Calculated properties

When a defect pair of a missing gallium atom and tin at the gallium position in beta-Ga2O3 (charge -1, spin 1/2, on the Ga site with 4 O at a mean 1.84 Å and the Ga site with 4 O at a mean 1.84 Å, about Cs symmetry, nucleus: O with 3 Ga at 1.86 to 2.04 Å, 2.73 Å from the atom with the most spin, mean of 2 alike) is calculated with HSE06 (remark: this charge is never the stable one), the principal ¹⁷O hyperfine value (smallest in size) is 1.63 MHz, the principal ¹⁷O hyperfine value (middle in size) is 1.75 MHz, the principal ¹⁷O hyperfine value (largest in size) is -13.6 MHz and the core-polarization part of the isotropic ¹⁷O hyperfine coupling is 4.01 MHz.
We ran HSE06 on a defect pair of yttrium at the hafnium position and carbon at the oxygen position in baddeleyite-type HfO2 (charge 0, spin 1/2, on the O site with 3 Hf at a mean 2.08 Å, about C1 symmetry, nucleus: O with 3 Hf at 2.06 to 2.09 Å, 2.76 Å from the atom with the most spin) and found that its principal ¹⁷O hyperfine value (smallest in size) is -8.33 MHz, its principal ¹⁷O hyperfine value (middle in size) is -8.41 MHz, its principal ¹⁷O hyperfine value (largest in size) is -22.0 MHz and its core-polarization part of the isotropic ¹⁷O hyperfine coupling is 3.51 MHz.
We ran HSE06 on a defect pair of tin at the silicon position and tin at the silicon position in alpha-quartz SiO2 (charge -1, spin 1/2, about C1 symmetry, nucleus: O with 1 Si at 1.60 Å and 1 Sn at 1.97 Å, 3.86 Å from the atom with the most spin) (remark: a lower, rearranged state exists) and found that its principal ¹⁷O hyperfine value (smallest in size) is -60.7 MHz, its principal ¹⁷O hyperfine value (middle in size) is -60.7 MHz, its principal ¹⁷O hyperfine value (largest in size) is -105 MHz and its core-polarization part of the isotropic ¹⁷O hyperfine coupling is 11.1 MHz.
When mercury at the magnesium position in MgO (charge +1, spin 1/2, about D4h symmetry, nucleus: O with 5 Mg at 1.99 to 2.12 Å and 1 Hg at 2.29 Å, 2.29 Å from the atom with the most spin, mean of 2 alike) is calculated with HSE06, the principal ¹⁷O hyperfine value (smallest in size) is 9.41 MHz, the principal ¹⁷O hyperfine value (middle in size) is 9.41 MHz, the principal ¹⁷O hyperfine value (largest in size) is 15.7 MHz and the core-polarization part of the isotropic ¹⁷O hyperfine coupling is -2.32 MHz.
We ran HSE06 on a defect pair of silicon at the zirconium position and carbon at the oxygen position in monoclinic ZrO2 (P21/c) (charge +3, spin 1/2, on the O site with 3 Zr at a mean 2.09 Å, about C1 symmetry, nucleus: O with 1 C at 1.33 Å and 2 Zr at 2.13 to 2.35 Å, 1.33 Å from the atom with the most spin) and found that its principal ¹⁷O hyperfine value (smallest in size) is 3.24 MHz, its principal ¹⁷O hyperfine value (middle in size) is 4.46 MHz, its principal ¹⁷O hyperfine value (largest in size) is -60.3 MHz and its core-polarization part of the isotropic ¹⁷O hyperfine coupling is 16.5 MHz.
When ruthenium at the aluminum position in alpha-Al2O3 (R-3c) (charge +2, spin 3/2, about C3 symmetry, nucleus: O with 1 Ru at 1.89 Å and 3 Al at 1.91 to 2.06 Å, 1.89 Å from the atom with the most spin, mean of 3 alike) is calculated with HSE06, the principal ¹⁷O hyperfine value (smallest in size) is 6.26 MHz, the principal ¹⁷O hyperfine value (middle in size) is -6.70 MHz, the principal ¹⁷O hyperfine value (largest in size) is -15.2 MHz and the core-polarization part of the isotropic ¹⁷O hyperfine coupling is 8.07 MHz.
When sulfur at the oxygen position in HfZrO4 (Pc) (polar orthorhombic phase, Hf and Zr in alternate (001) planes, charge +3, spin 1/2, on the O site with 2 Hf and 1 Zr at a mean 2.11 Å, about C1 symmetry, nucleus: O with 2 Hf at 2.01 to 2.14 Å and 2 Zr at 2.23 to 2.33 Å, 4.15 Å from the atom with the most spin) is calculated with HSE06 (remark: this charge is never the stable one), the principal ¹⁷O hyperfine value (smallest in size) is -1.35 MHz, the principal ¹⁷O hyperfine value (middle in size) is -1.37 MHz, the principal ¹⁷O hyperfine value (largest in size) is -10.2 MHz and the core-polarization part of the isotropic ¹⁷O hyperfine coupling is 2.34 MHz.
We ran HSE06 on Mg on In's site next to N on O's site in bixbyite In2O3 (Ia-3) (charge +1, spin 1/2, on the In site with 6 O at a mean 2.19 Å, about C1 symmetry, nucleus: O with 1 Mg at 2.03 Å and 3 In at 2.13 to 2.23 Å, 3.16 Å from the atom with the most spin) and found that its principal ¹⁷O hyperfine value (smallest in size) is -2.92 MHz, its principal ¹⁷O hyperfine value (middle in size) is -2.98 MHz, its principal ¹⁷O hyperfine value (largest in size) is -13.1 MHz and its core-polarization part of the isotropic ¹⁷O hyperfine coupling is 2.64 MHz.